{"formula": "orthorhombic WLuB4", "sg": "Pbam, no. 55", "xc": "DFT-r2SCAN", "net spin moment [Bohr magnetons per atom]": 0.00}
{"formula": "trigonal GeNbTe3", "sg": "P3m1, no. 156", "xc": "r²SCAN+D4", "remark": "the magnetic order is undecided", "net spin moment [Bohr magnetons per atom]": 0.00}
{"formula": "cubic HgDy", "sg": "Pm-3m, no. 221", "xc": "DFT-r2SCAN", "remark": "4f moments left out", "net spin moment [Bohr magnetons per atom]": 0.00}
{"formula": "monoclinic HfSe3 (hafnium triselenide)", "sg": "P21/m, no. 11", "xc": "HSE06+D3", "net spin moment [Bohr magnetons per atom]": 0.00}
{"formula": "zinc-blende ruthenium carbide", "xc": "DFT-HSE06", "net spin moment [Bohr magnetons per atom]": 0.00}
{"formula": "rhombohedral Pb2FeTaO6 (lead iron tantalate)", "sg": "R3, no. 146", "xc": "r²SCAN+U", "net spin moment [Bohr magnetons per atom]": 0.00}
{"formula": "HfTaMn3Co5Sb5", "sg": "R3m", "xc": "DFT-r2SCAN", "remark": "the magnetic order is undecided", "net spin moment [Bohr magnetons per atom]": 0.67}
{"formula": "BeGa2O4", "sg": "P21/m", "xc": "DFT-r2SCAN", "net spin moment [Bohr magnetons per atom]": 0.00}